Task: estimate the optB88-vdW//r2SCAN+rVV10 result for the reaction MoOF3* + H2 → MoHF3(OH)* on amorphous WO3 with 4.1 OH·nm⁻² representing the native oxide on tungsten, following the surface reaction O-H* + MoOF4 → O-MoOF3* + HF (1.46 nm² periodic slab model) (remark: not checked against measurements; one patch of a glass that a learned potential made; the precursor's own reaction is doubtful).
Answer: energy of the adsorbed products relative to the separated reactants, with surface annealing 0.96 eV

Q: What does rev-vdW-DF2//r2SCAN+rVV10 give for the reaction [C2H3O2]* + MoO2Cl2 → Cl* + [C2H3O2]MoO2Cl* at a full inhibitor layer of acetic acid (bound by AcOH → C2H3O2* + ½ H2; 5.2 per nm²) on pristine cubic TaN(100), distorted (1.54 nm² periodic slab model) (remark: not checked against measurements; in the adsorbed product the ligand only bridges to the surface; its electronic state is in doubt; the ideal slab's distortion is peculiar to this cell)?
A: The reaction energy to the adsorbed products, relative to the separated reactants is -0.40 eV.

Q: What does RPBE//r2SCAN+rVV10 give for the reaction MoOCl4 → MoOCl3* + Cl* on H-covered Ru(0001) (1 ML, fcc sites) (1.01 nm² periodic slab model) (remark: not checked against measurements)?
A: The reaction energy to the adsorbed products, relative to the separated reactants is 0.89 eV.

Task: estimate the r2SCAN+rVV10 result for the reaction RuCp2 → C10H9Ru* + H* (by C-H scission, and then H2O leaves to the gas, taking the surface's OH with it; RuCp2 = bis(cyclopentadienyl)ruthenium) on amorphous MoO3 with 4.1 OH per nm² (a model of molybdenum's native oxide) (1.46 nm² cell) (remark: not checked against measurements; a structure isn't fully relaxed; one patch of a glass that a learned potential made; the path was followed in a higher electronic state).
Answer: reaction energy to the adsorbed products, relative to the separated reactants -1.22 eV and byproduct desorption energy, E_des 1.85 eV

Task: estimate the rev-vdW-DF2//r2SCAN+rVV10 result for the reaction O-H* + ZrCp(NMe2)3 → O-Zr(C5H5)(NMe2)2* + HNMe2 (ZrCp(NMe2)3 = (cyclopentadienyl)tris(dimethylamido)zirconium) at a full inhibitor layer of (dimethylamino)trimethylsilane (bound by SiMe3(NMe2) + H* → SiC3H9* + C2H7N; 2.5 per nm²) on amorphous HfO2 with 6.7 OH per nm² (1.19 nm² cell) (remark: not checked against measurements; a surface atom is drawn up, over an unknown barrier; one patch of a glass that a learned potential made).
Answer: reaction energy to the adsorbed products, relative to the separated reactants 0.58 eV

Task: estimate the rev-vdW-DF2//r2SCAN+rVV10 result for the reaction O-H* + HfCl4 → O-HfCl3* + HCl at a full inhibitor layer of octylphosphonic acid (bound by OctPO3H2 + OH* → PC8H18O3* + H2O; 4.1 per nm²), less one molecule per cell, on amorphous SiO2 surface bearing 4.1 OH groups per nm² (1.45 nm² periodic slab model) (remark: not checked against measurements; one patch of a glass that a learned potential made; the reference layer relaxed to a lower form; the slab has a lower form).
Answer: reaction energy to the adsorbed products, relative to the separated reactants -0.94 eV and ΔE_r for non-interacting reactants going to non-interacting products -0.85 eV

Q: What does r2SCAN+rVV10 give for the reaction N-H* + MoO2Cl2 → N-MoO2Cl* + HCl at a full inhibitor layer of octylphosphonic acid (bound by OctPO3H2 + NH2* → PC8H18O3* + NH3; 4.3 per nm²), less one molecule per cell, on NH2/NH-terminated amorphous Si3N4 (4.3 NH2/nm², 4.3 NH/nm²) (1.16 nm² periodic slab model) (remark: not checked against measurements; its edge-sharing tetrahedra may be unusually reactive; one patch of a glass that a learned potential made; the reference layer relaxed to a lower form; the slab has a lower form)?
A: The reaction energy to the adsorbed products, relative to the separated reactants is 0.18 eV.

Task: estimate the rev-vdW-DF2//r2SCAN+rVV10 result for the reaction O-H* + HfCl4 → O-HfCl3* + HCl at a full inhibitor layer of (dimethylamino)trimethylsilane (bound by SiMe3(NMe2) + H* → SiC3H9* + C2H7N; 2.8 per nm²) on OH-terminated wurtzite ZnO(0001) with a bridging hydroxyl density of 5.6 nm⁻² (1.44 nm² periodic slab model) (remark: not checked against measurements; a surface atom is drawn up, over an unknown barrier; other bonds change too; the polar slab has an unscreened field).
Answer: ΔE_r for non-interacting reactants going to non-interacting products -0.67 eV